compound	space group	theory	lowest zone-center optical phonon frequency (negative if imaginary) [cm⁻¹]
InTaO4 (indium tantalate)	P-4m2, tetragonal	PBEsol	-66.31
MgSiN2 (magnesium silicon nitride)	R3m, rhombohedral	MACE-MPA-0 (machine-learned potential)	179.4